First-principles data

HfNi2Al5 in I4/mmm (-1.5% biaxial strain in the (001) plane) was studied in vdW-DF3-opt1, where its density of states within about 0.2 eV of the Fermi energy equals 0.284 states/eV per atom, its E_strained − E_unstrained equals 5.185 meV per atom and its average in-plane stress (tensile positive) equals -3.904 GPa.
Within TM, MgSc2Fe in P4/mmm (under biaxial strain of -2% in the (001) plane) (remark: doubtful) is found to have a density of states within about 0.2 eV of the Fermi energy of 0.388 states/eV per atom and a mean Fermi speed of 3.357 10⁵ m/s.
Within DFT (r2SCAN), Sc2IrCoGa4 in Amm2 (under biaxial strain of -1% in the (001) plane) is found to have a density of states within about 0.2 eV of the Fermi energy of 0.653 states/eV per atom, an E_strained − E_unstrained of 2.462 meV per atom and an average in-plane stress (tensile positive) of -2.322 GPa.
Sr2Ru2CP2 in C2/m (in the unit cell of Sr2Fe2CP2) was studied in MS-B86bl, where its density of states within about 0.2 eV of the Fermi energy equals 0.441 states/eV per atom.
Within DFT (LDA), W2B in I4/mcm (-2.25% uniaxial strain along [001]) is found to have a density of states within about 0.2 eV of the Fermi energy of 0.604 states/eV per atom.
Within HISS, Mn2NiSn in P4/mmm (remark: doubtful: it relaxed to a cell whose proportions differ from the given one's by over 8%) is found to have a density of states within about 0.2 eV of the Fermi energy of 0.236 states/eV per atom, a spin polarization ratio near the Fermi energy of 4.14 % and a maximum local spin moment of 4.487 μB.
Within DFT-PBEsol, Ti6C in P-31m (in the unit cell of Sc6C) is found to have a density of states within about 0.2 eV of the Fermi energy of 1.358 states/eV per atom, a C11 of 14.95 GPa, a C12 of 27.27 GPa, a C13 of -28.05 GPa, a C33 of 19.20 GPa and a C44 of 17.29 GPa.
Co4InSn2Sb in I4/mmm was studied in DFT (r2SCAN), where its density of states within about 0.2 eV of the Fermi energy equals 0.670 states/eV per atom.
BeSn2ZnTe4 in C2/m (under biaxial strain of -3% in the (001) plane) was studied in hybrid DFT (HSE06), where its density of states within about 0.2 eV of the Fermi energy equals 0.212 states/eV per atom.
Within vdW-DF-C09, Nb2ReS6 in Cm is found to have a density of states within about 0.2 eV of the Fermi energy of 0.417 states/eV per atom.
TiSe3 in Cmcm (under biaxial strain of -2.4% in the (010) plane) was studied in TASK, where its density of states within about 0.2 eV of the Fermi energy equals 0.092 states/eV per atom.
Ti5Al3 in Cmmm was studied in rSCAN, where its density of states within about 0.2 eV of the Fermi energy equals 0.790 states/eV per atom.